| Crystal | Space group | Case | Functional | Remark | Electron work function [eV] | measured |
|---|---|---|---|---|---|---|
| CuIr2Nb | - | (100) slab, t_film ≈ 8 Å, surface ∥ parent {110}_tet, Ag replacing the outermost Cu | HSEsol+SOC | - | 4.6 | - |
| NbTa2SiC4 (11-20) | P3m1 | 8.2 Å thick | SOGGA | - | 4.0 | - |
| HfNiGe2 | Pmn21 | (100) surface, 5.8 Å film | DFT-r2SCAN | - | 4.2 | - |
| Co2YSi2 (100) | I4/mmm | 7.7 Å thick | DFT-PBEsol | - | 4.3 | - |
| Al4CoGd2Ge2 (001) | I4/mmm | 9.7 Å thick | DFT-r2SCAN | - | 2.6 | - |
| In2PtCa8 (001) | C2/m | 6.7 Å thick | AM05 | - | 2.0 | - |
| GaRuMg | - | (110) slab, thickness ≈ 14 Å, Al substituted for the outermost Ga | optB88-vdW | - | 4.1 | - |
| Ir2Si (010) | Pnma | 6.0 Å thick | DFT-HSE06 | - | 5.1 | - |
| RhNi3 | Pmmn | (100) surface, 8.2 Å film | DFT-HSE06 | doubtful: the run may have ended in a false, metastable or unconverged electronic or spin state | 4.4 | - |
| Pd2BaGe (11-20) | P6_3/mmc | 10.9 Å thick | DFT-PBEsol | - | 3.3 | - |
| Co3FeSc4 (100) | I4/mmm | 4.3 Å thick | DFT-HSE06 | - | 3.4 | - |
| PtTi (110) | P4/mmm | 17.7 Å thick | r²SCAN+SOC | - | 4.3 | - |
| CeYbSe3 (110) | Cmcm | 15.2 Å thick | DFT-r2SCAN | - | 5.1 | - |
| Pd4CoFe (110) | P4/mmm | 7.6 Å thick | DFT-r2SCAN | - | 4.7 | - |
| Sn7Y3 (100) | Cmmm | 4.4 Å thick | DFT (LDA) | - | 3.9 | - |
| RuMnBaP2 (100) | I-4m2 | 3.9 Å thick | DFT-r2SCAN | - | 4.1 | - |
| CoRh2 | - | (0001) slab, slab thickness ca. 13 Å, Miller indices {111} in the underlying cubic lattice, Ir substitution at the outermost Rh positions | DFT (LDA) | - | 5.9 | - |
| Sc3AsTe | P21/m | (100) surface, 19.2 Å film | DFT-r2SCAN | - | 2.7 | - |
| InPdBa (001) | C2/m | 5.7 Å thick | HISS | - | 2.1 | - |
| Al2FeMn (100) | I-4m2 | 3.6 Å thick | PBEsol+SOC | - | 3.7 | - |
| Mo2Ta5 (0001) | R-3m | 19.5 Å thick | r²SCAN+SOC | - | 3.6 | - |
| SnZrHf (100) | Pnma | 11.7 Å thick | DFT-r2SCAN | - | 3.7 | - |
| vanadium dioxide (110) | Cmcm | 14.0 Å thick | DFT-PBEsol | - | 4.6 | VO2 (P21/c): work function = 4.81 eV |
| AlCuNiTi (110) | F-43m | 4.2 Å thick | DFT-r2SCAN | - | 4.5 | - |